First-principles data

compound & space group & case & method & remark & result \\
\hline
Sr3Ga4O9 & R32 & - & r2SCAN & - & density 5.96 g/cm³; energy above competing phases 154 meV/atom; cohesive energy 5.04 eV/atom \\
CsIr2O6 & Fd-3m & - & PBEsol & - & bulk modulus 135 GPa \\
hexagonal Co2Ge & - & (0001) facet & r2SCAN & - & surface energy 1.15 J/m2 \\
Ba8Cr7AsF40 & P1 & - & r²SCAN+U & - & formation energy -3.54 eV/atom \\
Ba24NiV7O40 & I-4m2 & - & r²SCAN+U & - & density 5.74 g/cm³; energy above competing phases 32 meV/atom \\
VS & P63/mmc & H_{i} defect & r2SCAN & - & binding energy of one added H atom -1.69 eV; volume that one added H atom takes up 1.6 Å³; change of the cell's net moment with one H atom added 1 μB \\
DyFe2Al2B & P4/mmm & - & r2SCAN & 4f levels left out & computed band gap 0.00 eV \\
gamma-TiAl & P4/mmm & - & r2SCAN & - & volume 16.1 Å³/atom \\
Ga2TeS2 & I41md & (110) facet & r2SCAN & - & adsorption energy of whole CH4 in r2SCAN -0.09 eV \\
AgCuGa2O4 & P-6m2 & H_{i} defect & the study of a defect in DD-RSH-CAM (with r²SCAN's lattice and size correction) & - & defect's donor level by DD-RSH-CAM, below the conduction-band bottom 1.50 eV; defect's deepest level by DD-RSH-CAM, from the nearer band edge 0.81 eV; formation energy of interstitial H⁺ at the valence-band top, from H2 gas, by DD-RSH-CAM 0.94 eV \\
BaIr2In9 & P6/mmm & - & r²SCAN+rVV10 & - & shear modulus 37 GPa; Young's modulus 95 GPa \\
CuHg2AlS4 & I-4 & - & r2SCAN & - & energy of the cheapest swap of two unlike atoms 0.31 eV \\